Computed values

When Cs2YbCl4 (I4/mmm) is calculated with GGA-PBEsol, the Voigt–Reuss–Hill shear modulus is 9.97 GPa, the VRH-averaged elastic modulus E is 25.96 GPa, the elastic stiffness c11 is 52.73 GPa, the elastic stiffness c12 is 6.40 GPa, the elastic stiffness c13 is 9.37 GPa and the elastic stiffness c33 is 40.78 GPa.
We ran PET-MAD-S 1.6 (machine-learned potential) on Ta4OsRu3 (C2) and found that its Voigt–Reuss–Hill shear modulus is 94.46 GPa, its VRH-averaged elastic modulus E is 246.5 GPa, its largest normal-mode wavenumber at the simulation cell's Brillouin-zone center is 209.6 1/cm, its energy relative to the composition-weighted average of TaRu and TaOs in their Imma forms is -5.574 meV atom⁻¹, its isotropic Poisson ratio (VRH) is 0.305 and its polycrystalline longitudinal elastic wave velocity vl is 4.603 km s⁻¹.
When CuInCl4 (I-4) is calculated with GGA-PBEsol, the Voigt–Reuss–Hill shear modulus is 4.58 GPa, the VRH-averaged elastic modulus E is 11.01 GPa, the elastic stiffness c11 is 8.50 GPa and the elastic stiffness c12 is 2.16 GPa.
When MgScRuIrZn2 (P1) is calculated with PET-OMat-S (machine-learned potential), the Voigt–Reuss–Hill shear modulus is 49.30 GPa, the VRH-averaged elastic modulus E is 130.3 GPa, the largest normal-mode wavenumber at the simulation cell's Brillouin-zone center is 323.5 1/cm, the energy relative to the composition-weighted average of Mg2RuIrZn2 and Sc2RuIrZn2 in their Amm2 forms is -11.61 meV atom⁻¹, the isotropic Poisson ratio (VRH) is 0.321 and the polycrystalline longitudinal elastic wave velocity vl is 4.630 km s⁻¹.
When GaBiTe2 (R-3m) is calculated with GGA-PBEsol, the Voigt–Reuss–Hill shear modulus is 29.39 GPa, the VRH-averaged elastic modulus E is 70.46 GPa, the elastic stiffness c11 is 76.58 GPa, the elastic stiffness c12 is 13.06 GPa, the elastic stiffness c13 is 27.79 GPa and the elastic stiffness c33 is 60.11 GPa.
When Zr3InC (C2/m) is calculated with PET-MAD-S 1.6 (machine-learned potential), the Voigt–Reuss–Hill shear modulus is 54.97 GPa, the VRH-averaged elastic modulus E is 140.6 GPa, the isotropic Poisson ratio (VRH) is 0.279, the polycrystalline longitudinal elastic wave velocity vl is 5.101 km s⁻¹, the vt (polycrystal) is 2.825 km s⁻¹ and the Debye temperature ΘD from the average sound velocity is 349.3 K.
When Zr3Ta2AlC2 (P3m1) is calculated with SevenNet-0 (machine-learned potential), the Voigt–Reuss–Hill shear modulus is 47.41 GPa, the VRH-averaged elastic modulus E is 126.9 GPa, the elastic stiffness c11 is 202.9 GPa, the elastic stiffness c12 is 99.67 GPa, the elastic stiffness c13 is 93.58 GPa and the elastic stiffness c33 is 198.0 GPa.
We ran PET-OMat-S (machine-learned potential) on CoPtGe4 (R-3m) and found that its Voigt–Reuss–Hill shear modulus is 31.70 GPa, its VRH-averaged elastic modulus E is 87.34 GPa, its elastic stiffness c11 is 157.1 GPa, its elastic stiffness c12 is 92.82 GPa, its elastic stiffness c13 is 103.6 GPa and its elastic stiffness c33 is 155.8 GPa.
We ran PET-OMat-S (machine-learned potential) on TaIrGe (Pnma) and found that its Voigt–Reuss–Hill shear modulus is 73.97 GPa, its VRH-averaged elastic modulus E is 200.3 GPa, its largest normal-mode wavenumber at the simulation cell's Brillouin-zone center is 280.1 1/cm, its isotropic Poisson ratio (VRH) is 0.354, its polycrystalline longitudinal elastic wave velocity vl is 4.574 km s⁻¹ and its vt (polycrystal) is 2.175 km s⁻¹.
When W6Mo (Fmmm) is calculated with PET-OMat-S (machine-learned potential), the Voigt–Reuss–Hill shear modulus is 138.0 GPa, the VRH-averaged elastic modulus E is 356.7 GPa and the isotropic Poisson ratio (VRH) is 0.292.
We ran GGA-PBEsol on KSeO4 (P-1) and found that its Voigt–Reuss–Hill shear modulus is 8.67 GPa, its VRH-averaged elastic modulus E is 22.18 GPa, its largest normal-mode wavenumber at the simulation cell's Brillouin-zone center is 924.5 1/cm, its isotropic Poisson ratio (VRH) is 0.279, its polycrystalline longitudinal elastic wave velocity vl is 3.135 km s⁻¹ and its vt (polycrystal) is 1.736 km s⁻¹.
We ran EAM (force field) on FeCo4NiPd2 (Cm) and found that its Voigt–Reuss–Hill shear modulus is 54.51 GPa, its VRH-averaged elastic modulus E is 147.3 GPa, its largest normal-mode wavenumber at the simulation cell's Brillouin-zone center is 289.5 1/cm, its energy relative to the composition-weighted average of FeCo4Pd3 and FeCo4Ni3 in their Pm forms is 12.80 meV atom⁻¹, its isotropic Poisson ratio (VRH) is 0.351 and its polycrystalline longitudinal elastic wave velocity vl is 4.994 km s⁻¹.
We ran GGA-PBEsol on BaYCuSe3 (P2_1/m) and found that its Voigt–Reuss–Hill shear modulus is 28.27 GPa, its VRH-averaged elastic modulus E is 71.16 GPa, its isotropic Poisson ratio (VRH) is 0.259, its polycrystalline longitudinal elastic wave velocity vl is 3.937 km s⁻¹, its vt (polycrystal) is 2.247 km s⁻¹ and its Debye temperature ΘD from the average sound velocity is 250.8 K.
When Ga4Si2TeSe (I-4) is calculated with HSE, the Voigt–Reuss–Hill shear modulus is 36.55 GPa, the VRH-averaged elastic modulus E is 90.93 GPa, the energy relative to the composition-weighted average of Ga2SiTe and Ga2SiSe in their I-42d forms is 9.337 meV atom⁻¹, the isotropic Poisson ratio (VRH) is 0.244, the polycrystalline longitudinal elastic wave velocity vl is 4.856 km s⁻¹ and the vt (polycrystal) is 2.826 km s⁻¹.
When Ba2DySbS6 (Fm-3m) is calculated with MACE-MPA-0 (machine-learned potential), the Voigt–Reuss–Hill shear modulus is 29.72 GPa, the VRH-averaged elastic modulus E is 77.33 GPa, the elastic stiffness c11 is 124.2 GPa, the elastic stiffness c12 is 35.13 GPa, the elastic stiffness c44 is 22.55 GPa and the largest normal-mode wavenumber at the simulation cell's Brillouin-zone center is 381.8 1/cm.
We ran SevenNet-l3i5+D3(BJ) (machine-learned potential) on LaYScAlO6 (R3) and found that its Voigt–Reuss–Hill shear modulus is 65.69 GPa, its VRH-averaged elastic modulus E is 171.7 GPa, its elastic stiffness c11 is 280.4 GPa, its elastic stiffness c12 is 115.7 GPa, its elastic stiffness c13 is 85.52 GPa and its elastic stiffness c33 is 219.1 GPa.
We ran MACE-MPA-0 (machine-learned potential) on Fe2PtCo6 (C2/m) and found that its Voigt–Reuss–Hill shear modulus is 78.06 GPa, its VRH-averaged elastic modulus E is 205.3 GPa, its largest normal-mode wavenumber at the simulation cell's Brillouin-zone center is 227.4 1/cm, its isotropic Poisson ratio (VRH) is 0.315, its polycrystalline longitudinal elastic wave velocity vl is 5.300 km s⁻¹ and its vt (polycrystal) is 2.754 km s⁻¹.
When Cs2PbCl2Br2 (I4/mmm) is calculated with PET-OMat-S (machine-learned potential), the Voigt–Reuss–Hill shear modulus is 6.61 GPa, the VRH-averaged elastic modulus E is 17.21 GPa, the elastic stiffness c11 is 35.28 GPa, the elastic stiffness c12 is 5.70 GPa, the elastic stiffness c13 is 5.60 GPa and the elastic stiffness c33 is 26.66 GPa.
We ran SevenNet-0 (machine-learned potential) on SnPb5O8 (P2/m) and found that its Voigt–Reuss–Hill shear modulus is 17.83 GPa, its VRH-averaged elastic modulus E is 45.44 GPa, its largest normal-mode wavenumber at the simulation cell's Brillouin-zone center is 534.5 1/cm, its energy relative to the composition-weighted average of Pb3O4 and Sn3O4 in their Pbam forms is -98.53 meV atom⁻¹, its isotropic Poisson ratio (VRH) is 0.274 and its polycrystalline longitudinal elastic wave velocity vl is 2.574 km s⁻¹.
When ordered Al0.75Ga0.25Sb (P-43m) is calculated with GGA-PBEsol, the Voigt–Reuss–Hill shear modulus is 29.35 GPa, the VRH-averaged elastic modulus E is 74.44 GPa, the elastic stiffness c11 is 80.77 GPa, the elastic stiffness c12 is 39.89 GPa, the elastic stiffness c44 is 37.40 GPa and the isotropic Poisson ratio (VRH) is 0.268.
When BaCa4TeSe4 (C2/m) is calculated with PET-OMAD-S (machine-learned potential), the Voigt–Reuss–Hill shear modulus is 27.49 GPa, the VRH-averaged elastic modulus E is 68.17 GPa, the largest normal-mode wavenumber at the simulation cell's Brillouin-zone center is 205.4 1/cm, the energy relative to the composition-weighted average of BaCa4Te5 and BaCa4Se5 in their C2/m forms is 6.586 meV atom⁻¹, the isotropic Poisson ratio (VRH) is 0.240 and the polycrystalline longitudinal elastic wave velocity vl is 4.302 km s⁻¹.
We ran PET-OMat-S (machine-learned potential) on Y2Se2Te (Immm) and found that its Voigt–Reuss–Hill shear modulus is 21.24 GPa, its VRH-averaged elastic modulus E is 54.05 GPa, its isotropic Poisson ratio (VRH) is 0.273, its polycrystalline longitudinal elastic wave velocity vl is 3.781 km s⁻¹, its vt (polycrystal) is 2.114 km s⁻¹ and its Debye temperature ΘD from the average sound velocity is 219.8 K.
When Ti3NbNi4 (I4mm) is calculated with PET-OMat-S (machine-learned potential), the Voigt–Reuss–Hill shear modulus is 59.03 GPa, the VRH-averaged elastic modulus E is 157.3 GPa, the largest normal-mode wavenumber at the simulation cell's Brillouin-zone center is 272.4 1/cm, the energy relative to the composition-weighted average of TiNi and NbNi in their P4/nmm forms is -19.03 meV atom⁻¹, the isotropic Poisson ratio (VRH) is 0.332 and the polycrystalline longitudinal elastic wave velocity vl is 5.759 km s⁻¹.
When TiNi8 (I4/mmm) is calculated with EAM (force field), the Voigt–Reuss–Hill shear modulus is 76.50 GPa, the VRH-averaged elastic modulus E is 199.3 GPa, the elastic stiffness c11 is 289.8 GPa, the elastic stiffness c12 is 74.71 GPa, the elastic stiffness c13 is 139.2 GPa and the elastic stiffness c33 is 228.9 GPa.
When TiNiCo6 (Fm-3m) is calculated with MACE-MPA-0 (machine-learned potential), the Voigt–Reuss–Hill shear modulus is 83.33 GPa, the VRH-averaged elastic modulus E is 218.3 GPa, the largest normal-mode wavenumber at the simulation cell's Brillouin-zone center is 277.6 1/cm, the energy relative to the composition-weighted average of TiCo3 and NiCo3 in their Pm-3m forms is 52.05 meV atom⁻¹, the isotropic Poisson ratio (VRH) is 0.310 and the polycrystalline longitudinal elastic wave velocity vl is 5.987 km s⁻¹.
When Zr2Pd2InSb (I-42d) is calculated with PET-OMAD-S (machine-learned potential), the Voigt–Reuss–Hill shear modulus is 51.40 GPa, the VRH-averaged elastic modulus E is 135.2 GPa, the elastic stiffness c11 is 181.3 GPa, the elastic stiffness c12 is 93.63 GPa, the elastic stiffness c13 is 92.13 GPa and the elastic stiffness c33 is 179.0 GPa.
When ordered Sn0.3125Ge0.3125Si0.375 (Cm) is calculated with PET-OMat-S (machine-learned potential), the Voigt–Reuss–Hill shear modulus is 34.09 GPa, the VRH-averaged elastic modulus E is 84.44 GPa, the isotropic Poisson ratio (VRH) is 0.238 and the Vickers hardness (empirical model) is 5.148 GPa.
When Bi8SeS5Te6 (Pm) is calculated with PET-MAD-S 1.6+D3(BJ) (machine-learned potential), the Voigt–Reuss–Hill shear modulus is 16.56 GPa, the VRH-averaged elastic modulus E is 40.79 GPa, the largest normal-mode wavenumber at the simulation cell's Brillouin-zone center is 252.2 1/cm, the energy relative to the composition-weighted average of Bi4Se3Te3 and Bi4S3Te3 in their R3m forms is -2.087 meV atom⁻¹ and the isotropic Poisson ratio (VRH) is 0.232.
When AuCu3 (Pmmm) is calculated with EAM (force field), the Voigt–Reuss–Hill shear modulus is 51.88 GPa, the VRH-averaged elastic modulus E is 143.2 GPa, the isotropic Poisson ratio (VRH) is 0.380, the polycrystalline longitudinal elastic wave velocity vl is 4.618 km s⁻¹, the vt (polycrystal) is 2.034 km s⁻¹ and the Debye temperature ΘD from the average sound velocity is 292.0 K. Measurements on AuCu3 (Pm-3m) find a Debye temperature of 285 K (calorimetric, ordered). Measurements on AuCu3 (fcc, Fm-3m) find a Young's modulus of 114.74 GPa (polycrystal).
We ran PET-OMat-S (machine-learned potential) on ordered CoAl0.5Ga1.5 (Pn-3m) and found that its Voigt–Reuss–Hill shear modulus is 35.78 GPa, its VRH-averaged elastic modulus E is 97.08 GPa, its largest normal-mode wavenumber at the simulation cell's Brillouin-zone center is 287.4 1/cm, its energy relative to the composition-weighted average of CoAl2 and CoGa2 in their Fm-3m forms is -6.414 meV atom⁻¹, its isotropic Poisson ratio (VRH) is 0.357 and its polycrystalline longitudinal elastic wave velocity vl is 4.984 km s⁻¹.
When Sb4Te4SeS3 (P1) is calculated with PET-OMAD-S+D3(BJ) (machine-learned potential), the Voigt–Reuss–Hill shear modulus is 17.89 GPa, the VRH-averaged elastic modulus E is 47.06 GPa, the largest normal-mode wavenumber at the simulation cell's Brillouin-zone center is 303.9 1/cm, the isotropic Poisson ratio (VRH) is 0.315, the polycrystalline longitudinal elastic wave velocity vl is 3.231 km s⁻¹ and the vt (polycrystal) is 1.679 km s⁻¹.
We ran PET-OMAD-S (machine-learned potential) on CaCuSn (P-62m) and found that its Voigt–Reuss–Hill shear modulus is 31.41 GPa, its VRH-averaged elastic modulus E is 79.96 GPa, its elastic stiffness c11 is 99.44 GPa, its elastic stiffness c12 is 38.28 GPa, its elastic stiffness c13 is 44.41 GPa and its elastic stiffness c33 is 77.30 GPa.